Task: estimate the GFN1-xTB (tight binding) result for Cu₄BrCl₃ (space group No. 215).
Answer: hole eff. mass (directional harmonic avg.) 2.302 m0, polycrystalline shear modulus in the Voigt-Reuss-Hill approximation 12.34 GPa, polycrystalline Young's modulus (Hill) 34.54 GPa, highest Γ-point phonon frequency of the simulation cell 247.6 cm-1, ΔH_mix relative to CuBr (F4̄3m) and CuCl (F4̄3m) -3.304 meV per atom and ν (Hill average) 0.399

Task: estimate the LAK result for wurtzite AlN (space group No. 186) (+2% biaxial strain in the (0001) plane, other dimensions held).
Answer: hole eff. mass (directional harmonic avg.) 0.688 m0, E_strain 13.08 meV per atom and average in-plane stress (tensile positive) 10.10 GPa